Simulation summary

With DFT-HSE06, we obtain for the F–F complex (F_C–F_i) in 4H-SiC (4H polytype, charge +1, spin 1/2, on the quasi-cubic site of C, about C1 symmetry, nucleus: F with 2 Si at 1.76 to 1.82 Å, part of the defect, 1.82 Å from the atom with the most spin) (remark: probably depends on the cell's size; in a test radical the isotropic part was over 25% off the all-electron value) a smallest-magnitude principal value of the ¹⁹F hyperfine tensor of 776 MHz, a principal fluorine-19 hyperfine coupling of intermediate magnitude of 785 MHz, a ¹⁹F hyperfine A-tensor eigenvalue with the largest absolute value of 802 MHz and a core-electron contribution A1c to the ¹⁹F Fermi contact term of 16.7 MHz. Calculations on Cu on Zn's site next to F on O's site in wurtzite ZnO (P63mc) (charge +1, spin 1/2, about Cs symmetry, nucleus: F with 3 Zn at 2.10 to 2.12 Å, part of the defect, 2.48 Å from the atom with the most spin) with DFT-HSE06 (remark: in a test radical the isotropic part was over 25% off the all-electron value) yield a smallest-magnitude principal value of the ¹⁹F hyperfine tensor of -8.21 MHz, a principal fluorine-19 hyperfine coupling of intermediate magnitude of -16.5 MHz, a ¹⁹F hyperfine A-tensor eigenvalue with the largest absolute value of -17.8 MHz and a core-electron contribution A1c to the ¹⁹F Fermi contact term of 0.30 MHz. With DFT-HSE06, we obtain for the C–F complex (C_O–F_i) in monoclinic HfO2 (charge 0, spin 1/2, on the O site with 3 Hf at a mean 2.08 Å, about C1 symmetry, nucleus: F with 3 Hf at 2.17 to 2.45 Å and 1 O at 2.48 Å, part of the defect, 2.53 Å from the atom with the most spin) (remark: a lower, rearranged state exists; in a test radical the isotropic part was over 25% off the all-electron value) a smallest-magnitude principal value of the ¹⁹F hyperfine tensor of 116 MHz, a principal fluorine-19 hyperfine coupling of intermediate magnitude of 117 MHz, a ¹⁹F hyperfine A-tensor eigenvalue with the largest absolute value of 221 MHz and a core-electron contribution A1c to the ¹⁹F Fermi contact term of -20.2 MHz. With DFT-HSE06, we obtain for the F–H complex (F_i–H_i) in InGaZnO4 (No. 10) (Ga and Zn ordered in rows, charge +1, spin 1/2, about C1 symmetry, nucleus: F with 2 Zn at 1.96 to 1.99 Å, 1 Ga at 2.02 Å and 1 H at 2.08 Å, part of the defect, 4.31 Å from the atom with the most spin) (remark: a lower, rearranged state exists; in a test radical the isotropic part was over 25% off the all-electron value) a smallest-magnitude principal value of the ¹⁹F hyperfine tensor of 4.23 MHz, a principal fluorine-19 hyperfine coupling of intermediate magnitude of 4.66 MHz, a ¹⁹F hyperfine A-tensor eigenvalue with the largest absolute value of 86.5 MHz and a core-electron contribution A1c to the ¹⁹F Fermi contact term of -17.6 MHz. Calculations on the As–F complex (AsSi–FO) in alpha-quartz SiO2 (No. 154) (charge -1, spin 1/2, about C1 symmetry, nucleus: F with 1 Si at 1.58 Å, part of the defect, 2.83 Å from the atom with the most spin) with DFT-HSE06 (remark: this charge is never the stable one; in a test radical the isotropic part was over 25% off the all-electron value) yield a smallest-magnitude principal value of the ¹⁹F hyperfine tensor of 146 MHz, a principal fluorine-19 hyperfine coupling of intermediate magnitude of 146 MHz, a ¹⁹F hyperfine A-tensor eigenvalue with the largest absolute value of 186 MHz and a core-electron contribution A1c to the ¹⁹F Fermi contact term of -4.68 MHz.